Calculated properties

We ran r2SCAN on rhombohedral Al$_{4}$BAs$_{3}$P$_{2}$ in R3m and found that its volume per atom is 20.2 Å^3/atom.
When trigonal In$_{4}$P$_{2}$NSb in P3m1 is calculated with r2SCAN, the N(E) within ~0.2 eV of E$_{F}$ is 0.102 states/eV per atom.
We ran revTPSS on Cu2SiS2Te in Imm2 and found that its hole effective mass (harmonic mean over directions) is 0.332 mₑ.
When rhombohedral Pb$_{4}$HgSe$_{2}$Te$_{3}$ in R3m is calculated with rev-vdW-DF2, the formation enthalpy is -0.36 eV/atom.
When rhombohedral RbYSeTe in R3m is calculated with r2SCAN, the average electron effective mass is 0.53 mₑ.
We ran PBEsol on TiNb2Mn3 in P4/mmm (+0.5% uniaxial strain along [100]) (remark: without LO-TO splitting) and found that its highest optical phonon frequency at Γ is 329 cm^-1.
When monoclinic Fr$_{2}$Ga$_{2}$As$_{2}$O in C2/m is calculated with r2SCAN, the formation enthalpy is -0.94 eV/atom.
We ran MACE-MPA-0 (machine-learned potential) on Ga5In3P8 in P3m1 and found that its min. optical phonon freq. at Γ (imag. as negative) is 31.27 cm^-1.